DFT results

With r2SCAN meta-GGA, we obtain for Co₂Li₁₁N₇ in P1 a formation energy of -0.4 eV/atom.
With r2SCAN meta-GGA, we obtain for Al₂MgS₄ in P-3m1 a formation energy of -1.4 eV/atom.